First-principles data

Compound & Case & Method & Remark & Result \\
\hline
Si(111) with one H bonded to every outermost Si atom & etch step (*Si)3SiH + Br2(g) → (*Si)2SiHBr + *SiBr (Br2 breaking the Si-Si back bond), 1.15 nm^2 surface supercell & transition-state theory on RPBE//r²SCAN+rVV10 & r2SCAN+rVV10 missed its lab check on barriers; a lower path may exist & log10 r (r in s⁻¹ per free site) from the gas phase at 1 Torr, 25 °C -18.9; log10 r (r in s⁻¹ per free site) from the gas phase at 1 Torr, 250 °C -9.9; log10 r (r in s⁻¹ per free site) from the gas phase at 1 Torr, 600 °C -4.9 \\
non-crystalline SiO$_2$ with 4.1 surface OH per nm² & reaction OH* + CF3COOH → O2CCF3* + H2O (surface group's replacement), periodic surface cell, 1.45 nm² & transition-state theory on ωB97M-V//r²SCAN+rVV10 & not checked against measurements; one patch of a glass that a learned potential made & log10 r (r in s⁻¹ per free site), from the gas phase at 1 Torr and 200 °C -3.3; log10 r (r in s⁻¹ per free site), from the gas phase at 1 Torr and 300 °C -2.9; log10 r (r in s⁻¹ per free site), from the gas phase at 1 Torr and 400 °C -2.6; log10 of the rate coefficient in s⁻¹ for crossing the barrier out of the adsorbed state at 100 °C -4.2; log10 of the rate coefficient in s⁻¹ for crossing the barrier out of the adsorbed state at 200 °C -1.0; log10 of the rate coefficient in s⁻¹ for crossing the barrier out of the adsorbed state at 300 °C 1.1 \\